Simulation summary

We ran r2SCAN on the (100) surface of tetragonal Fr2MoOCl5 (space group I4mm, #107) (10.9 Å thick film) and found that its ionization potential is 5.84 eV. When Br_S in hexagonal titanium monosulfide (TiS) (space group P-6m2, #187) (substituted fraction x = 1/18) is calculated with BLYP (remark: doubtful: it includes the strain energy of another functional's geometry), the substitution energy E_sub is 2.27 eV. We ran HSE06 on I substituting for Te (site 3 of 3) in SiTe (space group P-3m1) (1 in 24) and found that its density of states within about 0.4 eV of the Fermi energy is 0.136 states/eV per atom. When the (101) surface of tetragonal Zr4GeSi (space group P4/mcc, #124) (4.1 Å thick film) is calculated with r2SCAN, the work function Φ is 3.50 eV.